Computed values

crystal & space group & system & theory & remark & engineering tensile strain at peak stress [%] \\
\hline
ZnSe & F$\bar{4}$3m, #216 & under [110] uniaxial tensile stress & r²SCAN & not checked against measurements & 27.5 \\
TiAl$_3$ & I4/mmm, #139 & D0₂₂, [100] uniaxial-stress tension (transverse and shear stresses zero) & RPBE & not checked against measurements & 12.8 \\
TiO$_2$ & P4$_2$/mnm, #136 & rutile structure, uniaxial tensile stress along [110] & RPBE & not checked against measurements; in r2SCAN an instability sets in before the peak & 15 \\